Computed values

crystal & space group & theory & average volume per atom [Å3/atom] \\
\hline
Ge4 Pr1 Rh6 & #187 & r2SCAN & 16 \\